## one H sitting in an O vacancy of amorphous In-Zn oxide having In:Zn = 1:5
HISS results
remark: a learned potential made the glass; not checked against measurements; leaves out levels buried in the valence band; some of its traps are shallow in r2SCAN, and may ionise in a larger cell
scatter (standard deviation) over sites of the occupied Kohn-Sham defect level, q = -1: 0.51 eV